{"formula": "baddeleyite-type HfO2", "case": "Nb(Hf)–H(i)", "xc": "DFT-HSE06", "total magnetic moment in charge state +2 [μ_B]": 0, "total magnetic moment in charge state +1 [μ_B]": 1, "total magnetic moment in charge state 0 [μ_B]": 0, "total magnetic moment in charge state -1 [μ_B]": 1, "total magnetic moment in charge state -2 [μ_B]": 2}
{"formula": "InO", "sg": "I4/mmm", "case": "neutral V(In), In-rich", "xc": "DFT-r2SCAN", "formation enthalpy [eV]": 5.3}